Simulation summary

When the (1 1 2) face of tetragonal Ag2Cd7S8 (I-4m2) is calculated with r2SCAN+rVV10, the specific surface energy is 0.53 J m-2.
We ran r2SCAN on the (0001) face of hexagonal NaSiB (P6_3/mmc) (another cut) (remark: may be polar) and found that its specific surface energy is 0.94 J m-2.
We ran r2SCAN on the (1 1 0) face of cubic LiMgZrAl (F-43m) and found that its specific surface energy is 1.05 J m-2.
We ran r2SCAN on the (101) surface of Ba3Cu2In2O5Se2 (I4/mmm) (remark: may be polar) and found that its specific surface energy is 0.78 J m-2.